{"compound": "O-covered Au(111) at a coverage of 4.6 O atoms/nm², starting from the clean surface", "system": "reaction H2O(g) → O(surface) + H2(g), 0.87 nm² supercell", "method": "RPBE//r2SCAN+rVV10", "remark": "r2SCAN+rVV10 missed its lab check; a rebuilt layer, which a real surface needn't reach", "coverage-averaged reaction energy, 0 → this coverage [eV]": 2.73}